Q: What does strained cells' stresses (r2SCAN+rVV10) give for Zn2BeO3 in #44?
A: The longitudinal elastic constant supplied to AMSET is 257 GPa.

Task: estimate the r2SCAN+rVV10 result for Mg2Ga2Se5 in #164.
Answer: ΔE_f -1.0 eV/atom

Task: estimate the r2SCAN+rVV10 result for CaSn2O3 in #62.
Answer: net magnetic moment μ 0.0 μB per atom

Task: estimate the r2SCAN result for Sc10Al4O3 in I4/mmm.
Answer: calculated density 3.31 g/cm^3, E_hull (compound itself excluded from the hull) 52 meV/atom, cohesive energy E_c 5.10 eV/atom and DOS(E_F) 0.59 per eV per atom

Q: What does r2SCAN+rVV10 give for the (011) surface of LiBiSnTe3 in Imm2?
A: The surface energy is 0.4 J/m2.

Task: estimate the r2SCAN result for Cu2Al2Se3S in #5.
Answer: ΔE_f -0.8 eV/atom

Q: What does Boltzmann equation in r2SCAN give for YIn3N4 in #8?
A: The r2SCAN coherence fraction κ_C/(κ_P + κ_C) at 300 K is 0.16 %, the ratio of largest to smallest principal lattice thermal conductivity at 300 K from the phonon Boltzmann equation at the r²SCAN level is 1.42, the r2SCAN BTE phonon thermal conductivity κ_ph in the direction of poorest heat conduction at 300 K is 38.52 W m⁻¹ K⁻¹, the mean relative phonon linewidth at 300 K (r2SCAN) is 0.3 % and the average lattice thermal conductivity at 300 K from the Boltzmann transport equation with r2SCAN is 45.73 W m⁻¹ K⁻¹.

Q: What does r2SCAN give for Pb15TiO17 in Pmm2?
A: The electronic contribution to the dielectric constant from r2SCAN is 5.71.

Q: What does a thermal average over PBEsol's bands (fitted to HSE06's, with spin-orbit coupling) give for Ag2BeGeS4 in I-4?
A: The HSE06 hole conductivity mass m*_cond is 1.306 m₀.

Q: What does strained cells' levels (r2SCAN, without spin-orbit coupling) give for Sr3Al2O6 in C2/c (temperature: 900, bands: hse06, carriers: electrons, doping: 19)?
A: The electron deformation potential is 3.0 eV.

Q: What does r2SCAN give for a (0001)-oriented surface of Mn2In2Ge in #164?
A: The vacuum work function is 4.2 eV.

Task: estimate the HSE06 result for CdAl4As4Se in #160.
Answer: calculated min. direct gap 2.42 eV

Q: What does r2SCAN+rVV10 give for Ho2O2(SO4) in #15?
A: The cell volume per atom is 11 A^3/atom.

Q: What does the Boltzmann equation for a metal (r2SCAN, scaled by Ziman's formula, with PBEsol's spin-orbit correction) give for W2CuAl5 in #123?
A: The Ziman resistivity ρ_e-ph at T = 77 K is 3.02 μΩ·cm.

Task: estimate the HSE06 result for ZnIn2Se4 in I-4.
Answer: electron complexity factor (HSE06) 0.9, HSE06 conduction-band effective mass in the light-mass direction 0.15 m₀, effective mass m* of electrons along the axis of largest mass from the HSE06 hybrid functional 0.18 m₀, minimum vertical separation between the two lowest conduction bands near the CBM (HSE06) 1.47 eV, assured HSE06 conduction-band complexity factor 0.9 and assured m*_DOS,e (HSE06) 0.15 m₀

Task: estimate the HSE06, with r2SCAN's spin-orbit correction result for chalcopyrite AgAlSe2 (wavelength: 355, thickness: 2000, diameter: 50, bias: 3, gap: HSE06, bands: semilocal, hole mobility: 310) (remark: with an input set by hand).
Answer: calculated photodiode band gap 2.26 eV